transition-state theory on RPBE//r2SCAN+rVV10 predicts that the etch step (*O)2Si(OH)2 + H2O(g) → (*O)Si(OH)3 + *OH (H2O breaking the Si-O back bond) on hydroxylated α-quartz SiO2(0001) with 9.7 geminal silanols per nm² (surface unit cell of 1.44 nm²) (remark: r2SCAN+rVV10 missed its lab check on barriers) has a log10 of the rate per empty site in s⁻¹ for gas-phase reactant at 1 Torr crossing the barrier at 25 °C of -29.3, a log10 of the rate per empty site in s⁻¹ for gas-phase reactant at 1 Torr crossing the barrier at 250 °C of -15.9, a log10 of the rate per empty site in s⁻¹ for gas-phase reactant at 1 Torr crossing the barrier at 600 °C of -8.6 and a log10 k_ads→TS (s⁻¹) at 25 °C, adsorbed state as reactant of -21.7.
transition-state theory on HSE06-D3(BJ)//r2SCAN+rVV10 predicts that the etch step H2O2(g) → H2O (near the surface, with no covalent bond to it) + O (on its neighbour Si and a further Si), with the surface's Si-Si parted (the first reaction of H2O2 near the Ge-Si back bond of (*Si)2(*SiH)GeH; Ge in place of the reacting Si atom) on Si(100)-(2×1), with one H on each dimer atom (1.18 nm² cell) (remark: r2SCAN+rVV10 missed its lab check on barriers; another bond may react more easily) has a log10 of the rate per empty site in s⁻¹ for gas-phase reactant at 1 Torr crossing the barrier at 25 °C of -13.5, a log10 of the rate per empty site in s⁻¹ for gas-phase reactant at 1 Torr crossing the barrier at 250 °C of -6.8, a log10 of the rate per empty site in s⁻¹ for gas-phase reactant at 1 Torr crossing the barrier at 600 °C of -2.9, a log10 k_ads→TS (s⁻¹) at 25 °C, adsorbed state as reactant of -7.2 and a log10 k_ads→TS (s⁻¹) at 250 °C, adsorbed state as reactant of 1.0.
transition-state theory on r2SCAN+rVV10 predicts that the reaction SiH3CH3(g) → SiH2CH3* + H* (dissociative adsorption) at the two atoms of one dimer (bare Si and bare Si) on clean Si0.5Ge0.5(001)-2×1 (2.46 nm² cell) (remark: this method missed its lab check on barriers; one random arrangement of the alloy) has a base-10 logarithm of the per-site rate (s⁻¹, per free site) of barrier crossing from the gas at 1 Torr and 400 °C of 3.4, a base-10 logarithm of the per-site rate (s⁻¹, per free site) of barrier crossing from the gas at 1 Torr and 600 °C of 3.1, a base-10 logarithm of the per-site rate (s⁻¹, per free site) of barrier crossing from the gas at 1 Torr and 800 °C of 3.0, a base-10 logarithm of the per-site rate (s⁻¹, per free site) of barrier crossing from the gas at 1 Torr and 1000 °C of 2.9, a log10 k_ads→TS (k in s⁻¹) at 400 °C of 10.4 and a log10 k_ads→TS (k in s⁻¹) at 600 °C of 10.8.
transition-state theory on rev-vdW-DF2//r2SCAN+rVV10 predicts that the reaction NH3(g) → NH2* + H* (dissociative adsorption) at the two atoms of one dimer (bare Ge and bare Ge) on clean germanium (001) surface with a 2×1 reconstruction (surface cell area 2.56 nm²) (remark: r2SCAN+rVV10 missed its lab check on barriers) has a base-10 logarithm of the per-site rate (s⁻¹, per free site) of barrier crossing from the gas at 1 Torr and 300 °C of -0.5, a base-10 logarithm of the per-site rate (s⁻¹, per free site) of barrier crossing from the gas at 1 Torr and 400 °C of -0.1, a base-10 logarithm of the per-site rate (s⁻¹, per free site) of barrier crossing from the gas at 1 Torr and 500 °C of 0.2, a log10 k_ads→TS (k in s⁻¹) at 300 °C of 1.8, a log10 k_ads→TS (k in s⁻¹) at 400 °C of 3.3 and a log10 k_ads→TS (k in s⁻¹) at 500 °C of 4.4.
transition-state theory on rev-vdW-DF2//r2SCAN+rVV10 gives the etch step (*N)Si(OH)3 + H2O(g) → *NH + Si(OH)4(g) (H2O breaking the last Si-N back bond; once the site has reacted with 2 H2O) on a-Si3N4 surface model with 4.3 NH2 sites and 4.3 NH sites per nm² (reacting Si initially has nearest neighbors O at 1.62, 1.64 and 1.64 Å and N at 1.75 Å and loses its bond to the one at 1.75 Å, 1.16 nm² cell) (remark: r2SCAN+rVV10 missed its lab check on barriers; its edge-sharing tetrahedra may be unusually reactive; one patch of a glass that a learned potential made; one site of one small amorphous model; the surface is metastable, as it has a lower form) a log10 reaction rate (s⁻¹ per free site, from gas, 1 Torr, 25 °C) of -15.7, a log10 reaction rate (s⁻¹ per free site, from gas, 1 Torr, 250 °C) of -8.1, a log10 reaction rate (s⁻¹ per free site, from gas, 1 Torr, 600 °C) of -3.9, a log10 of the elementary-step rate constant in s⁻¹ from the adsorbed state at T = 25 °C of -12.3, a log10 of the elementary-step rate constant in s⁻¹ from the adsorbed state at T = 250 °C of -1.9 and a log10 of the elementary-step rate constant in s⁻¹ from the adsorbed state at T = 600 °C of 3.6.